Simulation summary

r2SCAN+rVV10 on rescaled rev-vdW-DF2 geometries run on Ag in place of one Si atom in the top plane of the Si-terminated MnP-type RhSi(011) surface, indexed with b < a < c (remark: the same calculation in rev-vdW-DF2 missed its lab check on pure metals) finished: substitutional formation energy E_form (Ag supplied by solid silver, Si removed to solid silicon) = 1.87 eV, seg. energy (ref. like site at depth 4.2 Å, negative favors this site) = -1.80 eV
RPBE on rescaled rev-vdW-DF2 geometries run on single Hf_Ru defect on a site 3.9 Å under the stepped (10-15) surface of Ru (remark: the same calculation in rev-vdW-DF2 missed its lab check on pure metals) finished: substitutional formation energy E_form (Hf supplied by solid hafnium, Ru removed to solid ruthenium) = -0.86 eV
rev-vdW-DF2 run on substitutional Sb at a top-layer Al site of the Al-terminated γ-TiAl(110) surface, 4-atom cell indexing (remark: this method missed its lab check on pure metals) finished: energy change on replacing one aluminum atom with antimony drawn from gaseous SbH3 less 3/2 H2, the removed atom going to solid aluminum = -2.31 eV, seg. energy (ref. like site at depth 5.5 Å, negative favors this site) = -1.12 eV
r2SCAN+rVV10 on rescaled rev-vdW-DF2 geometries run on substitutional As at a top-layer Ni site of the Ni-terminated δ-Ni2Si(100) surface, indexed with b < a < c (remark: the same calculation in rev-vdW-DF2 missed its lab check on pure metals; the clean slab may be magnetic; metastable, as the impurity lies lower away from the site) finished: E_f(As_Ni) vs. AsH3(g) − 3/2 H2(g) and FM solid Ni = -1.01 eV
rev-vdW-DF2 run on substitutional B at the Si site 3.3 Å below the Ni/Si-terminated NiSi(010) surface, indexed with b < a < c (remark: this method missed its lab check on pure metals) finished: energy change on replacing one silicon atom with boron drawn from gaseous BH3 less 3/2 H2, the removed atom going to solid silicon = 0.18 eV, seg. energy (ref. like site at depth 5.0 Å, negative favors this site) = 0.05 eV
RPBE on rescaled rev-vdW-DF2 geometries run on Rh(110) with one Rh atom 1.2 Å below the surface replaced by Mg (remark: the same calculation in rev-vdW-DF2 missed its lab check on pure metals) finished: substitutional formation energy E_form (Mg supplied by solid magnesium, Rh removed to solid rhodium) = -0.98 eV, seg. energy (ref. like site at depth 5.2 Å, negative favors this site) = -0.17 eV
rev-vdW-DF2 run on Br substituting for one Ni atom 4.0 Å beneath the (111) surface of ferromagnetic Ni (remark: this method missed its lab check on pure metals) finished: formation energy of substitutional Br on the Ni site, with μ_Br from gas-phase HBr − ½ H2 and μ_Ni from ferromagnetic bulk Ni = 2.66 eV
RPBE on rescaled rev-vdW-DF2 geometries run on Ti in place of one Si atom 4.5 Å below the Mo/Si-terminated tetragonal MoSi2(110) surface (remark: the same calculation in rev-vdW-DF2 missed its lab check on pure metals) finished: substitutional formation energy E_form (Ti supplied by solid titanium, Si removed to solid silicon) = 0.88 eV